Compound & Space group & System & Theory & Remark & Result \\
\hline
Hf0.5Zr0.5O2/SiO2 gate stack on Si(001) & - & O atom (bonded to 1 Si at 1.59 Å and 1 Zr at 1.98 Å with an angle of 170°; 2.4 Å from the defect's centre; 0.1 Å into the amorphous SiO2 from the SiO2/Hf0.5Zr0.5O2 interface nearest the channel's lower face) at interstitial H (charge -1; 1.6 Å into the amorphous Hf0.5Zr0.5O2 from the SiO2/Hf0.5Zr0.5O2 interface nearest the channel's lower face) in a stack & HSE06 & one small model of the interface; includes a wider rearrangement of the stack & intrinsic-atomic-orbital (IAO) charge of O (ground state) -0.85 e \\
quartz (SiO2) & No. 154 & substitutional Al on the Si site paired with substitutional Ge on the Si site, total magnetic moment 2 μB for q = +1 and 1 μB for q = 0, metastable configuration at q = +1 & DD-r²SCAN & the pair isn't bound at some charges; such barriers missed their lab check, and real ones can be far lower & Marcus capture barrier (hole capture at charge 0) 0.00 eV \\
otherwise H-terminated Ge(001)-2×1 & - & band of the rock of BH2 bonded to two Ge (mixed with the twist of BH2 bonded to two Ge; one mode per cell) at the reacting site after the step B2H6(g) → BH3* + BH3(g) (at the two atoms of one dimer (bare Ge and bare Ge)), cell area 2.6 nm² & r²SCAN+rVV10 & the product may have lower forms & harmonic wavenumber 605 cm-1; harmonic wavenumber with D in place of H 466 cm-1 \\
outward diffusion of H at the Pd(111) surface & - & the most weakly bound atom of an adsorbed layer of 10.1 H atoms/nm² (6 per cell), with the others left on the surface, from its most stable site 2.15 to 4.3 Å deep to that up to 2.15 Å deep, no tunneling & r²SCAN+rVV10 + harmonic transition-state theory on rescaled rev-vdW-DF2 geometries and vibrations & not checked against measurements & log10 of the rate constant in s⁻¹ (200 °C) 9.8; log10 of the rate constant in s⁻¹ (300 °C) 10.2; log10 of the rate constant in s⁻¹ (400 °C) 10.5 \\
aqueous [Ge(C3H2O4)2(OH)2]²⁻ & - & octahedral, singlet, ligand bound by 4 carboxyl O; ligand, in any protonation state: malonate & B3LYP-D4/C-PCM with 12 explicit outer waters & - & mean bond length from Ge to the ligand's carboxyl O 1.933 Å; mean bond length from Ge to hydroxide 1.845 Å; number of hydrogen bonds donated to the outer waters 1; number of hydrogen bonds accepted from the outer waters 9 \\
amorphous 2:3:1 indium-gallium-zinc oxide & - & Ga atom (with a share of the trapped electrons; neighbours O at 1.87, 1.87 and 1.88 Å; nearest metal Ga at 2.44 Å; 1.56 Å from the defect) at an O vacancy (charge 0; the missing O was bonded to 2 Ga and 1 Zn; nearest metals Ga at 1.6 Å, Ga at 1.7 Å, Zn at 2.7 Å, Ga at 3.4 Å and Zn at 3.5 Å) & r²SCAN ΔSCF & not checked against measurements; a learned potential made the glass & core-level Ga 2p binding-energy shift (relative to its element's mean in the defect-free film) -0.21 eV \\
S substituting for Co at the coincidence interface of B20 CoSi(001) with bcc Ta(110) & - & one solute atom per 1.15 nm², matched at 6:15 surface cells, rotated by 1°, Ta strained by 2.7% and -3.2% & r2SCAN & this method missed its lab check; an idealized interface, with no sites tried inside the Ta; r2SCAN probably overstates its magnetism; a lower, rearranged form isn't counted; the host has moments that may be an artifact; the interface was relaxed in a higher electronic state; a lower, rearranged form on a fracture surface isn't counted; the conductor would break within itself first & Rice-Wang change in the work of separation per solute atom (negative if embrittling) (solute on the Ta fracture surface) -3.40 eV; change in the work of separation per area (solute on the Ta fracture surface) -0.47 J/m² \\
alpha-Al2O3 & R-3c & Ga on Al's site next to interstitial O, charge +1, spin 1/2, about C1 symmetry, nucleus: O with 3 Al at 1.87 to 2.01 Å and 1 Ga at 2.06 Å, 3.39 Å from the atom with the most spin & r²SCAN on HSE06 geometries & in a test radical the isotropic part was over 25% off the all-electron value & isotropic ¹⁷O hyperfine coupling a -11.9 MHz; axial ¹⁷O hyperfine coupling b (A∥ = a + 2b) -6.51 MHz \\